First-principles data

At the r²SCAN level, a Si-on-Zr substitution in ZrAl3 in I4/mmm, no. 139 (D023 structure) (remark: not checked against measurements) shows a formation energy above that of the most favorable Si site, at the Al-rich extreme where the formation energy of a native defect falls to zero of 0.23 eV, a formation energy above that of the most favorable Si site, at the Zr-rich extreme where the formation energy of a native defect falls to zero of 3.97 eV and a formation energy relative to the most stable Si site, at the midpoint of the chemical potential range of 2.10 eV.
According to RPBE, a Si-on-Ni substitution in AlNi in Pm-3m, no. 221 (remark: not checked against measurements) has a formation energy above that of the most favorable Si site, at the Ni-rich extreme where the formation energy of a native defect falls to zero of 2.58 eV, a formation energy above that of the most favorable Si site, at the Al-rich extreme where the formation energy of a native defect falls to zero of 0.76 eV and a formation energy relative to the most stable Si site, at the midpoint of the chemical potential range of 1.67 eV.
At the GGA-PBEsol level, a Si-on-Al substitution in NbAl3 in I4/mmm, no. 139 (the 2b Al site, D022 structure) (remark: not checked against measurements) shows a formation energy above that of the most favorable Si site, at the Al-rich extreme where the formation energy of a native defect falls to zero of 0.04 eV, a formation energy above that of the most favorable Si site, at the Nb-rich extreme where the formation energy of a native defect falls to zero of 0.04 eV and a formation energy relative to the most stable Si site, at the midpoint of the chemical potential range of 0.04 eV.
According to RPBE, a Si-on-Al substitution in AlMo3 in Pm-3n, no. 223 (remark: not checked against measurements) has a formation energy above that of the most favorable Si site, at the Mo-rich extreme where the formation energy of a native defect falls to zero of 0.00 eV, a formation energy above that of the most favorable Si site, at the Al-rich extreme where the formation energy of a native defect falls to zero of 0.00 eV and a formation energy relative to the most stable Si site, at the midpoint of the chemical potential range of 0.00 eV.
According to r²SCAN, a Si-on-Ti substitution in TiAl3 in I4/mmm, no. 139 (D022 structure) (remark: not checked against measurements) has a formation energy above that of the most favorable Si site, at the Al-rich extreme where the formation energy of a native defect falls to zero of 0.99 eV, a formation energy above that of the most favorable Si site, at the Ti-rich extreme where the formation energy of a native defect falls to zero of 3.64 eV and a formation energy relative to the most stable Si site, at the midpoint of the chemical potential range of 2.31 eV.
According to r²SCAN, a Si-on-Al substitution in Al3Ru2 in I4/mmm, no. 139 (the 2a Al site) (remark: not checked against measurements) has a formation energy above that of the most favorable Si site, at the Ru-rich extreme where the formation energy of a native defect falls to zero of 0.32 eV, a formation energy above that of the most favorable Si site, at the Al-rich extreme where the formation energy of a native defect falls to zero of 0.32 eV and a formation energy relative to the most stable Si site, at the midpoint of the chemical potential range of 0.32 eV.
At the RPBE level, a Si-on-Cu substitution in AlCu in C2/m, no. 12 (the 2a Cu site, cell with β = 125°) (remark: not checked against measurements) shows a formation energy above that of the most favorable Si site, at the Cu-rich extreme where the formation energy of a native defect falls to zero of 0.63 eV, a formation energy above that of the most favorable Si site, at the Al-rich extreme where the formation energy of a native defect falls to zero of 0.00 eV and a formation energy relative to the most stable Si site, at the midpoint of the chemical potential range of 0.24 eV.
According to r²SCAN, Si on Ni's site in Ni2Al3 in P-3m1 (remark: not checked against measurements) has a formation energy above that of the most favorable Si site, at the Ni-rich extreme where the formation energy of a native defect falls to zero of 1.61 eV, a formation energy above that of the most favorable Si site, at the Al-rich extreme where the formation energy of a native defect falls to zero of 0.00 eV and a formation energy relative to the most stable Si site, at the midpoint of the chemical potential range of 0.79 eV.